Simulation summary

PBE0-D3(BJ)/SMD//B3LYP-D4 gives the aqueous cleavage of the Si-O bond of Si(OH)3-OH by OH⁻ with N(CH3)4⁺ (3 further explicit waters, etchant at 1 mol/L, its parts already together, associative path) (remark: this method missed its lab check) a relative Gibbs energy of the pre-reactive complex (25 °C, separated reactants as zero) of -19.1 kJ/mol, a G_rel of the 1st TS (forming Si–O bond, 25 °C, zero at separated reactants) of 34.8 kJ/mol, a Gibbs free energy change for forming the intermediate adduct from the separated reactants at 25 °C of 12.2 kJ/mol, a free energy of the second transition state (Si–O bond breaking) relative to the isolated reactants at 25 °C of 36.6 kJ/mol and a Gibbs free energy change from the separated reactants to the product complex at 25 °C of -21.6 kJ/mol. LC-ωPBE-D3(BJ)/SMD//B3LYP-D4 gives the aqueous cleavage of the Si-Si bond of SiH(OSiH3)2-SiH3 (a cluster model of silicon's native oxide) by F⁻ with NH4⁺ (associative mechanism, 3 additional explicit waters, preformed etchant complex at 1 mol/L) (remark: this method missed its lab check) a relative Gibbs energy of the pre-reactive complex (25 °C, separated reactants as zero) of 25.3 kJ/mol, a G_rel of the 1st TS (forming Si–F bond, 25 °C, zero at separated reactants) of 43.4 kJ/mol, a ΔG for forming the first intermediate, an adduct, from the separate reactants at 25 °C of 30.9 kJ/mol, a relative Gibbs energy of TS2 (Si-Si cleavage, 25 °C, separated reactants = 0) of 71.9 kJ/mol, a second-intermediate free energy referenced to the free reactants (bond broken, entering group bonded to the centre, 25 °C) of 59.0 kJ/mol and a free energy of the third transition state (2 hydrogen transfers) relative to the isolated reactants at 25 °C of 69.2 kJ/mol. PBE0-D3(BJ)/SMD//B3LYP-D4 predicts that the combined attack of HF and H₃O⁺ on an InCl₂(H₂O)-NHIn(OH)₂(H₂O) cluster representing InN with In–N bond rupture in aqueous medium (3 additional explicit water molecules, 1 M preassociated etchant, incoming ligand binds to the metal first) (remark: this method missed its lab check; includes the metal's uptake of water; the metal may hold too few waters; forms with a further bridge, which can be much lower, were left out) has a relative Gibbs energy of the pre-reactive complex (25 °C, separated reactants as zero) of -80.0 kJ/mol, a G_rel of the 1st TS (forming In–F bond, 25 °C, zero at separated reactants) of -60.2 kJ/mol, a relative Gibbs energy ΔG of the intermediate (bond uncleaved, incoming non-water group bound to the metal, 25 °C, separated reactants as zero) of -83.3 kJ/mol and a ΔG_TS2 (In-N breaking + H transfer, T = 25 °C, relative to the free reactants) of -14.6 kJ/mol. ωB97M-V/C-PCM//B3LYP-D4 predicts that the cleavage of the Si–O bond by aqueous F⁻ in the Si(OSiH₃)(OH)₂-OSiH₃ cluster model of SiO₂ (plus 4 explicit H2O, etchant conc. 1 M, proceeding associatively) (remark: this method missed its lab check) has a relative Gibbs energy of the pre-reactive complex (25 °C, separated reactants as zero) of 6.9 kJ/mol, a G_rel of the 1st TS (forming Si–F bond, 25 °C, zero at separated reactants) of 36.6 kJ/mol, a Gibbs free energy change for forming the intermediate adduct from the separated reactants at 25 °C of 20.3 kJ/mol, a free energy of the second transition state (Si–O bond breaking) relative to the isolated reactants at 25 °C of 55.1 kJ/mol and a Gibbs free energy change from the separated reactants to the product complex at 25 °C of 25.2 kJ/mol.